DFT results

Task: estimate the rev-vdW-DF2 result for Ti(OMe)4 adsorbed on bare Cu(111) (coverage 1.14 per nm², intact).
Answer: shortest bond from adsorbate O to surface Cu 2.18 Å